When BaIr4Si4 (I4/m) is calculated with r²SCAN, the field gradient Vzz (Ba) is 6.37 ×10²¹ V/m², the field gradient's asymmetry (Ba) is 0.00, the quadrupole coupling size (Ba) is 36.3 MHz, the highest NQR line (Ba) is 18.2 MHz, the field gradient Vzz (Si) is 4.47 ×10²¹ V/m² and the field gradient's asymmetry (Si) is 0.83.
We ran HSE06 on C$_{12}$H$_{10}$Br$_{2}$Te (I4$_{1}$) and found that its theoretical least direct gap is 3.74 eV, its theoretical band gap with spin-orbit coupling is 3.53 eV and its theoretical least direct gap with spin-orbit coupling is 3.60 eV.